Computed values

## Hf2ZnAl (Amm2)
r²SCAN results
interband part of Im ε(ω) at a photon energy of 3 eV: 11
interband part of Im ε(ω) at a photon energy of 5 eV: 12

## Y2RuIrGe2 (Pmc21, No. 26)
r²SCAN results
interband part of Im ε(ω) at a photon energy of 3 eV: 14
interband part of Im ε(ω) at a photon energy of 5 eV: 9.5

## Hf2ZnIn (I4/mmm, No. 139)
r²SCAN results
interband part of Im ε(ω) at a photon energy of 3 eV: 14
interband part of Im ε(ω) at a photon energy of 5 eV: 9.0

## BaNiGe (C2/m, No. 12)
r²SCAN results
interband part of Im ε(ω) at a photon energy of 3 eV: 7.9
interband part of Im ε(ω) at a photon energy of 5 eV: 6.0

## Mg3Ni4Ge4 (Immm, No. 71)
r²SCAN results
interband part of Im ε(ω) at a photon energy of 3 eV: 12
interband part of Im ε(ω) at a photon energy of 5 eV: 8.5

## YCu10Zn2 (Fmmm, No. 69)
r²SCAN results
interband part of Im ε(ω) at a photon energy of 0.5 eV: 139
interband part of Im ε(ω) at a photon energy of 0.75 eV: 84
interband part of Im ε(ω) at a photon energy of 1 eV: 47
interband part of Im ε(ω) at a photon energy of 1.25 eV: 32
interband part of Im ε(ω) at a photon energy of 1.5 eV: 20
interband part of Im ε(ω) at a photon energy of 2 eV: 10

## BaCuMgSe3 (Cmcm)
r²SCAN results
interband part of Im ε(ω) at a photon energy of 3 eV: 0.66
interband part of Im ε(ω) at a photon energy of 5 eV: 8.2

## V2WCr (Immm, No. 71)
r²SCAN results
interband part of Im ε(ω) at a photon energy of 0.5 eV: 73
interband part of Im ε(ω) at a photon energy of 0.75 eV: 40
interband part of Im ε(ω) at a photon energy of 1 eV: 32
interband part of Im ε(ω) at a photon energy of 1.25 eV: 30
interband part of Im ε(ω) at a photon energy of 1.5 eV: 29
interband part of Im ε(ω) at a photon energy of 2 eV: 26

## Ni3Cu2Zn2 (C2/m, No. 12)
r²SCAN results
interband part of Im ε(ω) at a photon energy of 0.5 eV: 65
interband part of Im ε(ω) at a photon energy of 0.75 eV: 43
interband part of Im ε(ω) at a photon energy of 1 eV: 32
interband part of Im ε(ω) at a photon energy of 1.25 eV: 25
interband part of Im ε(ω) at a photon energy of 1.5 eV: 23
interband part of Im ε(ω) at a photon energy of 2 eV: 19

## La6Zn7 (R-3m, No. 166)
r²SCAN results
interband part of Im ε(ω) at a photon energy of 0.5 eV: 121
interband part of Im ε(ω) at a photon energy of 0.75 eV: 68
interband part of Im ε(ω) at a photon energy of 1 eV: 54
interband part of Im ε(ω) at a photon energy of 1.25 eV: 48
interband part of Im ε(ω) at a photon energy of 1.5 eV: 41
interband part of Im ε(ω) at a photon energy of 2 eV: 23

## Nb14MoRh (P4/mmm, No. 123)
r²SCAN results
interband part of Im ε(ω) at a photon energy of 3 eV: 18
interband part of Im ε(ω) at a photon energy of 5 eV: 17

## CeNi4Si (Cmmm, No. 65)
r²SCAN results
interband part of Im ε(ω) at a photon energy of 3 eV: 13
interband part of Im ε(ω) at a photon energy of 5 eV: 6.2

## Ca2Ir2InGa3 (Cm)
r²SCAN results
interband part of Im ε(ω) at a photon energy of 3 eV: 10
interband part of Im ε(ω) at a photon energy of 5 eV: 5.6

## Mg3ZrIn4 (I4/mmm, No. 139)
r²SCAN results
interband part of Im ε(ω) at a photon energy of 3 eV: 20
interband part of Im ε(ω) at a photon energy of 5 eV: 3.7

## Mn2CoPtN (P4/mmm)
r²SCAN results
interband part of Im ε(ω) at a photon energy of 3 eV: 16
interband part of Im ε(ω) at a photon energy of 5 eV: 8.4

## Sc3Mo2Si3 (P63/mcm)
r²SCAN results
interband part of Im ε(ω) at a photon energy of 0.5 eV: 47
interband part of Im ε(ω) at a photon energy of 0.75 eV: 41
interband part of Im ε(ω) at a photon energy of 1 eV: 32
interband part of Im ε(ω) at a photon energy of 1.25 eV: 28
interband part of Im ε(ω) at a photon energy of 1.5 eV: 30
interband part of Im ε(ω) at a photon energy of 2 eV: 21

## Y2Ni3Zn (P63/mmc, No. 194)
r²SCAN results
interband part of Im ε(ω) at a photon energy of 3 eV: 12
interband part of Im ε(ω) at a photon energy of 5 eV: 5.2

## La5Ge3C (P63/mcm, No. 193)
r²SCAN results
interband part of Im ε(ω) at a photon energy of 0.5 eV: 24
interband part of Im ε(ω) at a photon energy of 0.75 eV: 20
interband part of Im ε(ω) at a photon energy of 1 eV: 24
interband part of Im ε(ω) at a photon energy of 1.25 eV: 20
interband part of Im ε(ω) at a photon energy of 1.5 eV: 16
interband part of Im ε(ω) at a photon energy of 2 eV: 16

## Ti3IrN (Imma, No. 74)
r²SCAN results
interband part of Im ε(ω) at a photon energy of 3 eV: 17
interband part of Im ε(ω) at a photon energy of 5 eV: 9.8

## Zr2ZnSi (P21/m, No. 11)
r²SCAN results
interband part of Im ε(ω) at a photon energy of 3 eV: 13
interband part of Im ε(ω) at a photon energy of 5 eV: 8.4

## Ca5MgAg6 (Immm)
r²SCAN results
interband part of Im ε(ω) at a photon energy of 3 eV: 3.0
interband part of Im ε(ω) at a photon energy of 5 eV: 3.0

## Y3Mg3Rh2Pt (P-62m)
r²SCAN results
interband part of Im ε(ω) at a photon energy of 3 eV: 11
interband part of Im ε(ω) at a photon energy of 5 eV: 5.5

## HfNb2Al (P21/m, No. 11)
r²SCAN results
interband part of Im ε(ω) at a photon energy of 0.5 eV: 76
interband part of Im ε(ω) at a photon energy of 0.75 eV: 60
interband part of Im ε(ω) at a photon energy of 1 eV: 39
interband part of Im ε(ω) at a photon energy of 1.25 eV: 33
interband part of Im ε(ω) at a photon energy of 1.5 eV: 30
interband part of Im ε(ω) at a photon energy of 2 eV: 23

## MgZn (Cmcm, No. 63)
r²SCAN results
interband part of Im ε(ω) at a photon energy of 3 eV: 7.4
interband part of Im ε(ω) at a photon energy of 5 eV: 1.5

## Hf6CuSb2 (P-62m, No. 189)
r²SCAN results
interband part of Im ε(ω) at a photon energy of 3 eV: 13
interband part of Im ε(ω) at a photon energy of 5 eV: 11

## In3Te (Imma, No. 74)
r2SCAN+rVV10 results
interband part of Im ε(ω) at a photon energy of 0.5 eV: 78
interband part of Im ε(ω) at a photon energy of 0.75 eV: 43
interband part of Im ε(ω) at a photon energy of 1 eV: 39
interband part of Im ε(ω) at a photon energy of 1.25 eV: 29
interband part of Im ε(ω) at a photon energy of 1.5 eV: 26
interband part of Im ε(ω) at a photon energy of 2 eV: 31

## AuZr6N4 (Cmcm, No. 63)
r²SCAN results
interband part of Im ε(ω) at a photon energy of 0.5 eV: 84
interband part of Im ε(ω) at a photon energy of 0.75 eV: 51
interband part of Im ε(ω) at a photon energy of 1 eV: 37
interband part of Im ε(ω) at a photon energy of 1.25 eV: 27
interband part of Im ε(ω) at a photon energy of 1.5 eV: 23
interband part of Im ε(ω) at a photon energy of 2 eV: 17

## B2 CaPd
r²SCAN results
interband part of Im ε(ω) at a photon energy of 0.5 eV: 29
interband part of Im ε(ω) at a photon energy of 0.75 eV: 44
interband part of Im ε(ω) at a photon energy of 1 eV: 64
interband part of Im ε(ω) at a photon energy of 1.25 eV: 31
interband part of Im ε(ω) at a photon energy of 1.5 eV: 14
interband part of Im ε(ω) at a photon energy of 2 eV: 6.7

## LaNiCu2 (Cmcm, No. 63)
r²SCAN results
interband part of Im ε(ω) at a photon energy of 0.5 eV: 64
interband part of Im ε(ω) at a photon energy of 0.75 eV: 52
interband part of Im ε(ω) at a photon energy of 1 eV: 32
interband part of Im ε(ω) at a photon energy of 1.25 eV: 24
interband part of Im ε(ω) at a photon energy of 1.5 eV: 17
interband part of Im ε(ω) at a photon energy of 2 eV: 17

## Zr3Tc2Cu (P4/mmm)
r²SCAN results
interband part of Im ε(ω) at a photon energy of 3 eV: 23
interband part of Im ε(ω) at a photon energy of 5 eV: 12

## Nb2PdAu (P4/mmm, No. 123)
r²SCAN results
interband part of Im ε(ω) at a photon energy of 3 eV: 14
interband part of Im ε(ω) at a photon energy of 5 eV: 8.4

## La2Y4Sb3N2 (I4/mmm)
r2SCAN+rVV10 results
interband part of Im ε(ω) at a photon energy of 0.5 eV: 15
interband part of Im ε(ω) at a photon energy of 0.75 eV: 22
interband part of Im ε(ω) at a photon energy of 1 eV: 12
interband part of Im ε(ω) at a photon energy of 1.25 eV: 6.4
interband part of Im ε(ω) at a photon energy of 1.5 eV: 4.3
interband part of Im ε(ω) at a photon energy of 2 eV: 6.8